First-principles data

Q: What does DFT-LDA give for polar o-HfO₂ co-doped on the cation sublattice with Al (3.12%) and Nb (3.12%) (stress-free, one SQS (Hf₃₀AlNbO₆₄), homogeneous switching, polar layers become spacers and spacers become polar) (remark: not checked against measurements)?
A: The ferroelectric switching barrier is 107.8 meV per formula unit, the total energy change on polarization reversal with the dopant configuration frozen is -1.7 meV per formula unit and the half the switched polarization along c is 55.1 μC/cm2.